DFT results

Compound; System; Theory; Remark; Eb,H (positive if bound) w.r.t. interstitial H 5.7 Å into amorphous Si3N4 at EF = EC(Al0.25Ga0.75N) [eV]
•N≡Si2Ga dangling bond with an added H, near the interface of Si3N4 on polar-face Al0.25Ga0.75N; d = 1.4 Å into a-Si3N4 from the metal-polar (0001) Al0.25Ga0.75N interface (#1); r²SCAN; "one site in one model; a lower structure may be missing; the defect moves or rebonds away from this site; not checked against measurements"; -0.86